Within DFT-r2SCAN, Zr2NiAl3 (space group P63/mmc) is found to have a D(EF) of 0.60 per eV per atom. V₅Ga₄ (space group I4/mmm) was studied in DFT-r2SCAN, where its D(EF) equals 0.30 per eV per atom. Within DFT-r2SCAN, Zn₃Ga₂Al₃ (space group Cmcm) is found to have a D(EF) of 0.32 per eV per atom. Within r2SCAN+U, cubic NaWO₃ is found to have a D(EF) of 0.17 per eV per atom.